First-principles data

Q: What does r2SCAN+SOC give for neutral Ag on the Al site (Ag_Al) (site 2 of 2) in Ag2Al in No. 189 (27-atom supercell) (remark: doubtful)?
A: The mean density of states in a window of roughly ±0.4 eV centred on EF is 0.191 states/eV per atom.

Q: What does HSE06 give for BaYPt2P2 in P-3m1?
A: The mean density of states in a window of roughly ±0.4 eV centred on EF is 0.225 states/eV per atom.

Q: What does BEEF-vdW give for La2PdZn4Ga3 in No. 115?
A: The mean density of states in a window of roughly ±0.4 eV centred on EF is 0.461 states/eV per atom.

Q: What does LDA give for the neutral Sr self-interstitial (Sr_i) in Sr2Al7Si in No. 115 (40-atom supercell)?
A: The mean density of states in a window of roughly ±0.4 eV centred on EF is 0.359 states/eV per atom.

Q: What does HSE06 give for Y-site Ca (Ca_Y) in YZrCo2 in No. 123 (sublattice concentration 1/8)?
A: The mean density of states in a window of roughly ±0.4 eV centred on EF is 0.478 states/eV per atom, the electron spin polarization in an energy window around EF is 12.54 %, the total magnetization of the cell is 10.6 μ_B and the max. atomic spin moment ms is 1.650 μ_B.

Task: estimate the GGA-PBEsol result for neutral Ag on the Al site (Ag_Al) (site 1 of 3) in YAg7Al5 in No. 5 (26-atom supercell).
Answer: mean density of states in a window of roughly ±0.4 eV centred on EF 0.320 states/eV per atom

Q: What does optPBE-vdW give for Nb2MoAl3N6 in No. 156?
A: The mean density of states in a window of roughly ±0.4 eV centred on EF is 0.498 states/eV per atom.

Q: What does HSE06 give for Sr3Nb2O7 in No. 139?
A: The mean density of states in a window of roughly ±0.4 eV centred on EF is 0.193 states/eV per atom.

Q: What does vdW-DF2 give for Au4ZnGe in No. 70?
A: The mean density of states in a window of roughly ±0.4 eV centred on EF is 0.364 states/eV per atom.

Task: estimate the GGA-PBEsol result for URe3O12 in No. 229.
Answer: mean density of states in a window of roughly ±0.4 eV centred on EF 0.349 states/eV per atom, Voigt–Reuss–Hill shear modulus 93.89 GPa, VRH-averaged elastic modulus E 246.0 GPa, highest Γ-point phonon frequency of the simulation cell 970.2 cm⁻¹, νH 0.310 and polycrystalline longitudinal sound velocity 6.898 km/s

Task: estimate the HSE06 result for Mg2Cu3P in No. 194.
Answer: mean density of states in a window of roughly ±0.4 eV centred on EF 0.163 states/eV per atom

Task: estimate the LDA result for Nb2W2S5Te3 in No. 8.
Answer: mean density of states in a window of roughly ±0.4 eV centred on EF 0.462 states/eV per atom

Task: estimate the WC result for LaScAl4 in No. 216.
Answer: mean density of states in a window of roughly ±0.4 eV centred on EF 0.619 states/eV per atom

Task: estimate the GGA-PBEsol result for neutral Co on the Cr site (Co_Cr) in V4CrCo in No. 123 (24-atom supercell).
Answer: mean density of states in a window of roughly ±0.4 eV centred on EF 1.096 states/eV per atom

Task: estimate the rVV10 result for TaW3SSe7 in No. 8 (remark: doubtful: a reported test of magnetic order or of stability may not show what is said of it).
Answer: mean density of states in a window of roughly ±0.4 eV centred on EF 0.311 states/eV per atom

Q: What does HSEsol give for YIrGe in No. 62?
A: The mean density of states in a window of roughly ±0.4 eV centred on EF is 0.256 states/eV per atom.

Q: What does r²SCAN give for Ge-site Pb (Pb_Ge) (next to 2 Ge, 4 Mo and 5 Ti) in Ti4Mo2Ge5 in No. 15 (sublattice concentration 1/20)?
A: The mean density of states in a window of roughly ±0.4 eV centred on EF is 0.593 states/eV per atom.

Q: What does HSE06 give for neutral Te on the Co site (Te_Co) in Sc5Co2Te in No. 69 (32-atom supercell)?
A: The mean density of states in a window of roughly ±0.4 eV centred on EF is 0.557 states/eV per atom.

Q: What does GGA-PBEsol give for La-site Ba (Ba_La) in La3Fe5O12 in No. 230 (sublattice concentration 1/12)?
A: The mean density of states in a window of roughly ±0.4 eV centred on EF is 0.425 states/eV per atom, the electron spin polarization in an energy window around EF is -88.21 %, the total magnetization of the cell is 69 μ_B and the max. atomic spin moment ms is 3.376 μ_B.

Task: estimate the r²SCAN result for Sc4SnGeN in No. 63.
Answer: mean density of states in a window of roughly ±0.4 eV centred on EF 0.650 states/eV per atom and mixing energy relative to Sc4Sn2N and Sc4Ge2N in the I4/mmm structure 17.77 meV per atom

Task: estimate the optB88-vdW result for Mn substituting for Sn (next to 1 Ge and 3 Sn) in Sn5Ge7 in P3 (1 in 15).
Answer: mean density of states in a window of roughly ±0.4 eV centred on EF 0.183 states/eV per atom, electron spin polarization in an energy window around EF 13.23 %, total magnetization of the cell 3.74 μ_B and max. atomic spin moment ms 3.537 μ_B

Q: What does HSE12s give for neutral Al on the Cu site (Al_Cu) (site 3 of 3) in Ca2Cu4AlGe3 in No. 115 (30-atom supercell) (remark: doubtful)?
A: The mean density of states in a window of roughly ±0.4 eV centred on EF is 0.288 states/eV per atom.

Q: What does r²SCAN give for In-site Bi (Bi_In) in inverse perovskite La3InO (sublattice concentration 1/8) (remark: doubtful)?
A: The mean density of states in a window of roughly ±0.4 eV centred on EF is 0.767 states/eV per atom.

Task: estimate the r²SCAN result for Y3AlN in Pm-3m.
Answer: mean density of states in a window of roughly ±0.4 eV centred on EF 0.381 states/eV per atom